HSE06 run on YGaGe (P3m1), (11-20) surface, 6.2 Å film (remark: doubtful: it includes the strain energy of another functional's geometry) finished: specific surface energy = 1.0 J/m^2
HSE06 run on CuMoO4-III (P-1), (001) surface, 11.6 Å film (remark: not the ground state; doubtful: two programs disagree under PBEsol) finished: total magnetic moment per atom = 0.2 μ_B/atom
r2SCAN run on RuPdZnGa (F-43m) finished: mean density of states in a window of roughly ±0.2 eV centred on EF = 0.331 states/eV per atom, avg. Fermi velocity vF = 6.529 10⁵ m/s
vdW-DF2 run on Zr3Au2Al (Fd-3m), Cu substituting for Au, 1 in 8 (remark: doubtful: it includes the strain energy of another functional's geometry) finished: substitutional energy = 0.4 eV
r2SCAN run on FeRh2Sn (I4/mmm), (100) surface, 8.2 Å film finished: total magnetic moment per atom = 1.1 μ_B/atom
r2SCAN+SOC run on BaSrIr2Rh4In8 (P2/m) finished: mean density of states in a window of roughly ±0.4 eV centred on EF = 0.507 states/eV per atom
HSE06 run on Cu2SiS3, (010) surface slab, thickness: approx. 11 Å, indexing: ordered cell, substitution: O for outermost S finished: calculated Eg^dir = 1.444 eV
HSE06 run on Pd6AuAg (P4/mmm), neutral Pd on the Ag site, 32-site supercell finished: mean density of states in a window of roughly ±0.4 eV centred on EF = 0.892 states/eV per atom